Computed values

At the r2SCAN ΔSCF on HSE06+D3(BJ) geometries level, a Si atom (bonded to 4 O at 1.54 to 1.67 Å; 1.5 Å from the defect's centre; 2.0 Å into the amorphous SiO2 from the interface) at an O dangling bond (backed by one Si) (charge -1; 0.7 Å into the amorphous SiO2 from the interface) in a stack of single-layer MoS<sub>2</sub> with an amorphous SiO<sub>2</sub> overlayer (remark: atoms' shifts narrowly missed their lab check; one small model of the interface; the frozen core made Si's shifts 12% too large in test molecules) shows a ΔBE(Si 2p) vs. the interior mean of defect-free amorphous SiO<sub>2</sub> of -2.80 eV.

At the DD-RSH-CAM level, Sb on Al's site in zinc-blende AlAs (F-43m) shows a nearest-neighbour distance d<sub>NN</sub> of Sb (neighbour: As), charge +2 of 2.59 Å, a Sb dopant offset from the lattice site at q = +2 of 0.05 Å, a nearest-neighbour distance d<sub>NN</sub> of Sb (neighbour: As), charge +1 of 2.64 Å, a Sb dopant offset from the lattice site at q = +1 of 0.06 Å, a nearest-neighbour distance d<sub>NN</sub> of Sb (neighbour: As), charge 0 of 2.66 Å and a Sb dopant offset from the lattice site at q = 0 of 0.51 Å.

At the DD-PBE0 on HSE06 geometries level, a B-vacancy complex in silicon (charge 0, spin 1/2, about Cs symmetry, nucleus: Si with 4 Si at 2.36 Å, 5.9 Å from the atom with the most spin, mean of 2 alike) shows a net spin within the atom's Voronoi cell of 0.017 electrons.

According to binary-encounter-Bethe (BEB) theory on Hartree-Fock orbitals with an ωB97M-V threshold, gaseous ZnH2 (name: zinc dihydride) (remark: not checked against measurements) has a total ionisation cross section σ<sub>ion</sub> for 12 eV electrons of 0.171 Å², a total ionisation cross section σ<sub>ion</sub> for 15 eV electrons of 0.798 Å², a total ionisation cross section σ<sub>ion</sub> for 20 eV electrons of 1.71 Å², a total ionisation cross section σ<sub>ion</sub> for 30 eV electrons of 2.86 Å², a total ionisation cross section σ<sub>ion</sub> for 50 eV electrons of 3.71 Å² and a total ionisation cross section σ<sub>ion</sub> for 70 eV electrons of 3.86 Å².

At the HSE06 on r2SCAN+rVV10 geometries level, Mg-doped polar orthorhombic Hf<sub>0.5</sub>Zr<sub>0.5</sub>O<sub>2</sub> (Pca2₁) with Mg on 3.12% of cation sites and charge-compensating vacancies on 1.56% of O sites ((111)-oriented film at 0% epitaxial strain, biaxial, one Zr<sub>16</sub>Hf<sub>15</sub>MgO<sub>63</sub> special quasirandom structure, uniform switching through the t-phase) shows a calculated energy band gap (at the transition state) of 5.58 eV.

At the LAK on r2SCAN geometries level, a Zn atom (neighbours O at 1.94, 1.97, 2.01 and 2.05 Å; nearest metal In at 2.96 Å; 4.78 Å from the defect) at an O vacancy holding two H (charge +1; as H2; the missing O was bonded to 1 In, 1 Ga and 1 Zn; nearest metals Ga at 2.0 Å, Zn at 2.0 Å, In at 2.9 Å, Ga at 3.1 Å and Ga at 3.2 Å) in amorphous In-Ga-Zn-O (In:Ga:Zn = 1:2:1) (remark: not checked against measurements; a learned potential made the glass; the isotropic part lacks core polarization; this form is never the stable one in HSE06) shows an isotropic HFCC of ⁶⁷Zn of 12.0 MHz, a principal ⁶⁷Zn hyperfine coupling constant of smallest magnitude of 11.2 MHz, a principal value of A(⁶⁷Zn) with the second-largest magnitude of 11.5 MHz and a ⁶⁷Zn HFC tensor principal value of greatest magnitude of 13.2 MHz.

According to hybrid DFT (HSE06), a Hf atom (bonded to 5 O at 2.02 to 2.34 Å and 1 Hf at 3.43 Å; 1.9 Å from the defect's centre; 2.2 Å into the amorphous HfO2 from the interface) at an O vacancy (charge 0; 3.1 Å into the amorphous HfO2 from the interface) in a stack of amorphous HfO<sub>2</sub>/amorphous Al<sub>2</sub>O<sub>3</sub> heterostructure (remark: one small model of the interface) has a ground-state IAO charge of Hf of 1.32 e.

According to PBEsol on HSE06 geometries, the model's 13 Si atoms bonded to four O in the amorphous SiO2 on the channel's lower face in a stack of HfO<sub>2</sub> on SiO<sub>2</sub>/Si(110) (remark: atoms' shifts narrowly missed their lab check; one small model of the interface; the frozen core made Si's shifts 12% too large in test molecules; includes this model's interface dipole) has an average initial-state Si 2p core-level shift relative to the mean binding energy inside the silicon of 1.05 eV, a lowest initial-state Si 2p BE shift with respect to the average line position in the Si interior of 0.58 eV and a highest Si 2p binding energy shift in the initial-state approximation, referenced to the average inside the silicon of 1.35 eV.

According to HSE06 on r2SCAN geometries, an O atom (bonded to 2 Ga and 1 Zn; 3.67 Å from the defect) at an O vacancy holding one H (charge -1; as H on metal; the missing O was bonded to 2 Ga and 2 Zn; nearest metals Zn at 2.0 Å, Ga at 2.0 Å, Zn at 2.0 Å, Ga at 2.4 Å and Zn at 3.3 Å) in amorphous InGaZnO4 (remark: such values missed their lab check; a learned potential made the glass; metals trap two of the electrons, and in HSE06 such forms are almost never as stable as charge +1) has a ¹⁷O C_Q of 4.71 MHz.

According to DFT-PBEsol, magnesium- and hafnium-codoped wurtzite GaN, with 8.33% and 8.33% of cation sites occupied, respectively ((0001) film, equibiaxial strain 0%, one SQS realization, cell contents Ga<sub>40</sub>Mg<sub>4</sub>Hf<sub>4</sub>N<sub>48</sub>) (remark: not checked against measurements) has a kt² of 4.2 %.

At the harmonic transition-state theory on r2SCAN+rVV10//rev-vdW-DF2 level, the elementary step C<sub>2</sub>H<sub>5</sub>* + * → C<sub>2</sub>H<sub>4</sub>* + H* on Mo(321) (remark: the same calculation in rev-vdW-DF2 missed its lab check on barriers) shows a base-10 logarithm of the forward reaction rate constant in s⁻¹ at 200 °C of 11.9, a base-10 logarithm of the forward reaction rate constant in s⁻¹ at 300 °C of 12.1, a base-10 logarithm of the forward reaction rate constant in s⁻¹ at 400 °C of 12.3 and a log10 k<sub>b</sub> (s⁻¹ per site, unit coverages) at 300 °C of 7.2.

At the r2SCAN+rVV10 level, the reaction AsH3(g) → AsH2* + H* (dissociative adsorption) at the two atoms of one dimer (bare Si and bare Si) on clean Si(001)-(2×1) surface with a nearby As atom in the nearest equivalent top site without a bond to the reaction site (cell cross-section 2.36 nm² parallel to the surface) (remark: not checked against measurements) shows an energy of reaction, from isolated reactants to product of -2.56 eV.

At the r2SCAN-D4/SMD//B3LYP-D4 with 12 explicit outer waters level, the complexation equilibrium [Al(H<sub>3</sub>SiO<sub>4</sub>)(H<sub>2</sub>O)<sub>5</sub>]²⁺ + H<sub>3</sub>SiO<sub>4</sub>⁻ ⇌ [Al(H<sub>3</sub>SiO<sub>4</sub>)<sub>2</sub>(H<sub>2</sub>O)<sub>4</sub>]⁺ + H<sub>2</sub>O in water (ligand, in any protonation state: silicate) (remark: the same calculation in ωB97M-V/SMD missed its lab check; the method's mean absolute error on like measurements is 1.9 log units) shows a lg K for complex formation at 25 °C of 3.5.

At the HSE06-D3(BJ)//r2SCAN+rVV10 level, the reaction Ge-O-H* + Hf(NMe2)4 → Ge-O-Hf(NMe2)3* + HNMe2 (next cycle's ligand exchange; following O-H* + GeCl4 → O-GeCl3* + HCl and then O-GeCl3* + H2O → O-GeCl2(OH)* + HCl and then O-GeCl2(OH)* + H2O → O-GeCl(OH)2* + HCl and then O-GeCl(OH)2* + H2O → O-Ge(OH)3* + HCl; the grafted Ge is bonded to one O of the surface) on silanol-terminated SiO<sub>2</sub>(101) in the α-cristobalite structure, α<sub>OH</sub> = 4.9 OH/nm² (single silanols only) (cell cross-section 1.63 nm² parallel to the surface) (remark: not checked against measurements; other bonds change too) shows a reaction energy from separated reactants to separated products of -1.26 eV.

At the r2SCAN+rVV10 level, the reaction O-H* + Ru(EtCp)2 → O-Ru(EtCp)* + EtCpH (Ru(EtCp)2 = bis(ethylcyclopentadienyl)ruthenium) at a full inhibitor layer of 3-hexyne (bound by hexyne + H* → C6H11*; 2.7 per nm²) on a-TiO<sub>2</sub> with a surface OH coverage of 4.1 per nm² (cell footprint 1.46 nm²) (remark: an unconfirmed saddle; one patch of a glass that a learned potential made) shows a d(H–C) of the reacting pair at the TS of 1.35 Å, a d(Ru–O) of the reacting pair at the TS of 2.17 Å, a d(O–H) of the reacting pair at the TS of 1.28 Å, a shortest reacting Ru–C distance at the TS (of 5) of 2.15 Å and a reacting ruthenium–carbon distance at the transition state, longest of 5 of 3.04 Å.

According to scalar-relativistic Hartree-Fock, an isolated pair of neutral Ni and Pd atoms (lowest electronic state found, relative to the separate atoms) (remark: not checked against measurements) has an interatomic potential energy U(r) at r = 0.7 Å of 573.3 eV, an interatomic potential energy U(r) at r = 0.8 Å of 334.8 eV, an interatomic potential energy U(r) at r = 0.9 Å of 205.7 eV, an interatomic potential energy U(r) at r = 1 Å of 130.3 eV, an interatomic potential energy U(r) at r = 1.1 Å of 82.91 eV and an interatomic potential energy U(r) at r = 1.2 Å of 53.95 eV.

According to transition-state theory with Eckart tunneling on CCSD(T)//ωB97X-D3(BJ), the reaction of Al(CH<sub>3</sub>)<sub>3</sub> with SiH<sub>4</sub> to form Al(SiH<sub>3</sub>)(CH<sub>3</sub>)<sub>2</sub> and CH<sub>4</sub> in the gas phase (remark: not checked against measurements) has a log10 of the bimolecular rate constant in cm³/(molecule·s) at 100 °C (high-pressure limit) of -31.8, a log10 of the bimolecular rate constant in cm³/(molecule·s) at 200 °C (high-pressure limit) of -27.9, a log10 of the bimolecular rate constant in cm³/(molecule·s) at 300 °C (high-pressure limit) of -25.2 and a log10 of the bimolecular rate constant in cm³/(molecule·s) at 400 °C (high-pressure limit) of -23.2.

According to optB88-vdW//r2SCAN+rVV10, the reaction RuO4 → RuO4* (in which the surface's Si-N bond parts) at a full inhibitor layer of 1,2,4-triazole (bound by triazole + NH2* → C2H2N3* + NH3; 3.4 per nm²), less one molecule per cell, on amorphous Si3N4 with 4.3 NH2 and 4.3 NH per nm² (1.16 nm² cell) (remark: not checked against measurements; from a constrained structure, not a true saddle; its edge-sharing tetrahedra may be unusually reactive; one patch of a glass that a learned potential made; the slab has a lower form) has a ΔE<sub>TS</sub> (vs. separated reactants) of 2.78 eV, an activation energy from the adsorbed state of 3.49 eV and an E<sub>TS</sub>(inhibited) − E<sub>TS</sub>(uninhibited), each at its best site of 2.59 eV.

According to B2GP-PLYP-D3(BJ)//ωB97X-D3(BJ), gaseous MoCp2Me2 (name: bis(cyclopentadienyl)dimethylmolybdenum) (remark: not checked against measurements) has a vertical IE of 6.07 eV, an adiabatic ionisation energy of 5.86 eV, an EA_ad of -0.08 eV and a negative-ion vertical detachment energy of 0.97 eV.

At the harmonic transition-state theory on rev-vdW-DF2 level, the dissociation step *W(C<sub>2</sub>H<sub>4</sub>)F<sub>5</sub> → *WF<sub>5</sub> + *C<sub>2</sub>H<sub>4</sub> on the (110) facet of W (remark: this method missed its lab check on barriers; the saddle is mainly another motion than the bond's breaking) shows a log10 k<sub>b</sub> (s⁻¹ per site, unit coverages) at 300 °C of 0.4.

At the r2SCAN+rVV10 on rescaled rev-vdW-DF2 geometries level, Al-terminated γ-TiAl(110) with one Ti atom replaced by Ta at a depth of 1.3 Å (planes indexed using the cell with four atoms) (remark: the same calculation in rev-vdW-DF2 missed its lab check on pure metals; the slab may have a lower magnetic state) shows an energy to replace one titanium atom with tantalum using the elemental solids as reservoirs of 0.37 eV and an energy of the impurity at this site relative to the same kind of site 4.2 Å deep (negative means more stable here) of 0.10 eV.

According to DFT-PBEsol, Ni_5 cluster on 1L-WS<sub>2</sub> (no chemical reaction with the support) (remark: the same calculation in r2SCAN+rVV10 missed its lab check) has an energy of the heaped or upright form less the flat-lying form of 0.56 eV.

According to scalar-relativistic MP2, an isolated pair of neutral Zn and Cd atoms (lowest electronic state found, relative to the separate atoms) (remark: not checked against measurements) has an interatomic potential energy U(r) at r = 2.6 Å of 0.205 eV, an interatomic potential energy U(r) at r = 2.8 Å of 0.058 eV and an interatomic potential energy U(r) at r = 3 Å of -0.012 eV.

According to r2SCAN + Kubo-Greenwood on PBEsol geometries, O atoms dispersed at random in the lattice interstices of niobium disilicide (P6<sub>2</sub>22) (3.2 defects per 100 lattice sites, static lattice, directionally averaged) (remark: not checked against measurements) has a residual (zero-temperature) resistivity of 114 μΩ-cm and a residual electrical resistivity normalized by defect concentration of 36 μΩ cm per % of sites.

According to r2SCAN-D4/SMD//B3LYP-D4 with 12 explicit outer waters, the aqueous equilibrium [Ce(H2O)9]⁴⁺ + C2H4NO2⁻ ⇌ [Ce(C2H5NO2)(OH)(H2O)5]³⁺ + 3 H2O (ligand, in any protonation state: glycinate) (remark: the same calculation in ωB97M-V/SMD missed its lab check; the method's mean absolute error on like measurements is 1.9 log units) has a lg K for complex formation at 25 °C of 12.0.

According to a collision-limit estimate on PBE0-D3(BJ), the gas-phase reaction Ni(C2Me2)(CO)3 → Ni(C2Me2)(CO)2 + CO (C2Me2: 2-butyne) (remark: not checked against measurements) has a log10 of an upper bound on the high-pressure rate constant in s⁻¹ at 200 °C of 12.2 and a log10 of an upper bound on the high-pressure rate constant in s⁻¹ at 300 °C of 13.0.

According to rev-vdW-DF2, the surface step TaCl* + H* → Ta* + HCl* over Al-terminated Al<sub>3</sub>Ta(110) has a Ta-Cl bond length in the transition state (breaking bond) of 4.04 Å, a chlorine-hydrogen distance in the activated complex (bond being formed) of 1.34 Å, an imaginary frequency of the transition state (magnitude, rigid slab) of 22 1/cm, a net atomic Bader charges summed over the adsorbate in the transition state of -0.57 e and a change in forward activation energy on including zero-point energy of 0.00 eV.

At the r2SCAN+rVV10//rev-vdW-DF2 level, the reaction Ir(cyclo[CCH2CH2CHCHCH2CH2CH])(Cp)* → Ir(Cp)* + cyclo[CCH2CH2CHCHCH2CH2CH]* on Ir(211) (remark: the same calculation in rev-vdW-DF2 missed its lab check; the barrier may be far too high, as the path may not begin at the reactant's lowest pose) shows an activation energy (E<sub>a</sub>) relative to the adsorbed reactant state of 0.99 eV.

According to transition-state theory on r2SCAN on r2SCAN+rVV10 geometries, one triplet O2 molecule in amorphous SiOCN with 11% H (modelled as Si40O40N18C10H14) (remark: not checked against measurements; the glass is a bond-switching model; the search can miss sites where the gas takes an electron or reacts; uncertain by an order of magnitude or more; a real film may be far more permeable; in some cells the barrier is only a lower bound for its path) has a median log10 gas permeability over 5 cells (mol·m⁻¹·s⁻¹·Pa⁻¹, dilute limit, 25 °C) of -27.9, a median log10 gas permeability over 5 cells (mol·m⁻¹·s⁻¹·Pa⁻¹, dilute limit, 200 °C) of -23.0 and a median log10 gas permeability over 5 cells (mol·m⁻¹·s⁻¹·Pa⁻¹, dilute limit, 400 °C) of -20.5.

At the optB88-vdW//rev-vdW-DF2 level, SiI<sub>3</sub> adsorbate on Ni-terminated δ-Ni<sub>2</sub>Si(100) (lattice axes b < a < c) (remark: the same calculation in rev-vdW-DF2 missed its lab check; some starts fell apart, so it may be short-lived) shows a ΔE<sub>f</sub> (vs. HI(g), SiH<sub>4</sub>(g), H<sub>2</sub>(g)) of -4.78 eV.

According to r2SCAN+rVV10, wurtzite AlN with Sr on 4.17% of the cation sites and Ti on 4.17% of the cation sites (stress-free, one quasi-random Al44Sr2Ti2N48 cell) has an average effective coordination number of Al of 4.0, a mean bond length of aluminum atoms of 1.897 Å, an average effective coordination number of Sr of 4.0, a mean bond length of strontium atoms of 2.342 Å, an average effective coordination number of Ti of 4.0 and a mean bond length of titanium atoms of 1.924 Å.

At the rev-vdW-DF2 level, the reaction AlH2(acac)* → AlH2* + acac* on Al-terminated RuAl(100) (acac: acetylacetonate) (remark: this method puts whole depositions too far uphill) shows a ΔE<sub>r</sub> (each adsorbed species calculated separately) of 1.06 eV.